Computed values

dimerized Si(100)-(2×1) with one terminal Si-Cl bond per dimer atom, etch step (*O)(*Si)(*SiCl)SiCl + Cl2(g) → (*O)(*SiCl)SiCl2 + *SiCl (Cl2 breaking the Si-Si back bond; O inserted in one of its back bonds), 1.18 nm² cell
functional: HSE06-D3(BJ)//r2SCAN+rVV10
remark: not checked against measurements
product energy relative to the separated reactants: -2.39 eV

single Pd-for-Si substitution 5.4 Å under the terminating Sc plane of ScSi(010), axes c < a < b
functional: BEEF-vdW on rescaled rev-vdW-DF2 geometries
remark: the same calculation in rev-vdW-DF2 missed its lab check on pure metals; run without spin, though it may be magnetic
substitution energy of Pd for Si relative to bulk Pd and bulk Si: 0.60 eV

amorphous In-Zn-O with In:Zn = 1:5, O atom (neighbours Zn at 1.89 Å (which has 4 O), Zn at 1.96 Å (4 O), Zn at 2.00 Å (5 O), Zn at 2.18 Å (5 O)), defect-free, quenched sample 4
functional: LAK ΔSCF on r2SCAN geometries
remark: not checked against measurements; a learned potential made the glass
O 1s core-level binding energy shift relative to the O average in the defect-free film: -0.20 eV

bilayer of GaSe-type GaInS2 (S-Ga-In-S from the bottom) on GaSe in AbbA AccA stacking, sites lettered from the bottom, anions in capitals, strained to a common lattice
functional: optB86b-vdW
remark: not checked against measurements
electrostatic potential of the top vacuum region relative to the bottom one: -310.3 mV

amorphous In-Zn-O with In:Zn = 5:1, O atom (neighbours Zn at 1.88 Å (which has 4 O), In at 2.03 Å (5 O), In at 2.08 Å (5 O); 2.62 Å from the defect) at an O vacancy holding one H (charge +1; as H on metal; the missing O was bonded to 3 In; nearest metals In at 2.0 Å, In at 2.3 Å, In at 2.3 Å, Zn at 3.0 Å and In at 3.4 Å)
functional: r2SCAN ΔSCF
remark: not checked against measurements; a learned potential made the glass; without the cell's charged background, about 0.2 eV higher per unit of positive charge
O 1s core-level binding energy shift relative to the O average in the defect-free film: 0.07 eV

5-coordinate surface site on α-AlF$_{3}$(01-12), ligand transfer F* + BCl3 → Cl* + BFCl2, which hands Cl to a top Al atom (originally bonded to 5 F; already with 2 Cl in place of as many F), 1.92 nm² cell
functional: rev-vdW-DF2//r2SCAN+rVV10
remark: not checked against measurements; other bonds change too; the ligand ends on another atom
E$_{rxn}$, isolated reactants to isolated products: -0.32 eV

Gd-doped polar orthorhombic HfO$_{2}$ (Pca2₁) with Gd on 6.25% of cation sites and charge-compensating vacancies on 1.56% of O sites, (111) film at -2% biaxial strain, one quasi-random Hf30Gd2O63 cell, lowest unconstrained path found for polarization reversal in 32 formula units
functional: LDA
remark: not checked against measurements
ΔE$_{sw}$ (switching barrier): 38.0 meV per formula unit

non-crystalline In–Ga–Zn oxide with [In]:[Ga]:[Zn] = 5:1:3, In atom (neighbours O at 2.08, 2.11, 2.14, 2.17 and 2.21 Å; nearest metal Zn at 3.00 Å; 2.44 Å from the defect) at an O vacancy (charge +2; the missing O was bonded to 3 In and 1 Zn; nearest metals Zn at 2.2 Å, In at 2.4 Å, In at 2.5 Å, In at 2.6 Å and In at 3.0 Å)
functional: HSE06 ΔSCF on r2SCAN geometries
remark: not checked against measurements; a learned potential made the glass; without the cell's charged background, about 0.2 eV higher per unit of positive charge
In 3d core-level binding energy shift relative to the In average in the defect-free film: 0.59 eV

decomposition of CH$_{3}$OH* to CH$_{3}$O* + H* over Rh(111) in the presence of coadsorbed cyclopentadienyl (Cp) at 1.9 nm⁻², 1.57 nm² cell
functional: r2SCAN+rVV10//rev-vdW-DF2
remark: the same calculation in rev-vdW-DF2 missed its lab check on clean surfaces' barriers; the slab's lower magnetic state isn't used
reaction barrier measured from the adsorbed reactant: 0.63 eV
reverse barrier referenced to the products adsorbed separately: 0.93 eV

dissociation of adsorbed SiBr$_{2}$CH$_{3}$ into adsorbed CH$_{3}$ and SiBr$_{2}$ on the (110) surface of tetragonal MoSi$_{2}$, Mo/Si-terminated
functional: RPBE//rev-vdW-DF2
remark: not checked against measurements
reaction energy relative to isolated adsorbed species, without coadsorbate interactions: 0.68 eV

an adatom of Si on free-standing monolayer 2H-WSe2
functional: HSE06
remark: a charge is only barely stable; such values missed their lab check
(+2/+1) thermodynamic transition level above the valence band edge: 0.13 eV
(+2/+1) thermodynamic transition level below the conduction band edge: 1.95 eV
position of the +2/+1 defect transition level relative to E$_{vac}$: -5.34 eV

m-hafnium oxide, substitutional Nb on the Hf site neighboring substitutional Si on the Hf site, charge -2, spin 1/2, about C1 symmetry, nucleus: O with 3 Hf at 2.07 to 2.15 Å, 6.22 Å from the atom with the most spin
functional: HSE06
remark: may be spin-contaminated
¹⁷O Fermi contact term: 27.5 MHz
anisotropic ¹⁷O hyperfine coupling constant b (A∥ = a + 2b): 3.93 MHz
¹⁷O quadrupole coupling constant: 0.96 MHz
nuclear quadrupole coupling asymmetry η: 0.21
Voronoi atomic spin population ρ: -0.041 electrons
local s-channel spin population (PAW-sphere projection): -0.003 electrons